Calculated properties

[HISS] CaPtAl4 [Cmcm], (110) surface, 4.0 Å film: calculated band gap = 0.00 eV
[r2SCAN meta-GGA] La4ZrSc3Bi2Sb2 [C2]: calculated band gap = 0.00 eV
[HISS] TlCrVI6 [P312], (11-20) surface, 7.1 Å film: calculated band gap = 1.82 eV
[HSE03] (010) orthorhombic Nb2CuSi2 surface [Immm], 12.9 Å thick film: calculated band gap = 0.00 eV
[r²SCAN+rVV10] CaNi4Si6 [I-42m], (001) surface, 4.2 Å film: calculated band gap = 0.00 eV
[TASK] RbNbS3 [Cmc21], (010) surface, 18.2 Å film: calculated band gap = 0.19 eV
[HSE06 hybrid DFT] tetragonal Mn4Al3 [I4/mmm]: calculated band gap = 0.00 eV
[HSE06 hybrid DFT] (10-10) hexagonal NaICl2 surface [P63/mmc], 7.6 Å thick film: calculated band gap = 2.73 eV
[GGA-PBEsol] (110) tetragonal Pd3CuGa2 surface [P4/mmm], 8.9 Å thick film: calculated band gap = 0.00 eV
[mBEEF] hexagonal MgPt2Ga [P63/mmc]: calculated band gap = 0.00 eV
[mBEEF] monoclinic WTe3 [P21/m]: calculated band gap = 0.00 eV
[HISS] (100) monoclinic Fe3Ir8 surface [C2/m], 4.1 Å thick film: calculated band gap = 0.00 eV